Simulation summary

* amorphous HfO2 with 6.7 OH per nm², tetrakis(dimethylamido)hafnium adsorbed on a full inhibitor layer of 1,2,4-triazole (bound by triazole + OH* → C2H2N3* + H2O; 4.2 per nm²), less one molecule per cell,, 1.19 nm² cell, gas at 10 Pa: transition-state theory on ωB97M-V//r2SCAN+rVV10 (remark: not checked against measurements; one patch of a glass that a learned potential made; with estimated vibrations) log10 of the equilibrium fractional coverage by the intact molecule, ignoring reactions (250 °C) -8.4